Within r2SCAN+rVV10, a surface Hf atom (bonded to 6 O, and to F of the adsorbate; 3.0 Å below the adsorbate-free surface's top heavy atom) beside reacted HF (split into F (on Hf) and H (on O)) on a-HfO₂ functionalized with OH at 6.7 groups/nm² (adsorbate coverage of 0.84 per nm²) (remark: one small patch, and a learned potential made the glass; other products may be lower) is found to have a smallest bond length d(Hf–O) of 2.07 Å, a longest Hf–O bond of 2.32 Å and an interatomic distance of the Hf-F bond (substrate to adsorbate) of 2.00 Å.